Rh1 Sr2 Zn1(11-20) surface [No. 160], 4.3 Å thick / r2SCAN+D3(BJ) / calculated energy gap: 0.00 eV
Cd1 Mg2 O5 Zn2 [No. 44] / PBEsol+D3(BJ) (remark: doubtful: it includes the strain energy of another functional's geometry) / formation energy referenced to the Imm2 phases of Mg2Zn3O5 and Mg2Cd3O5: 3.551 meV/atom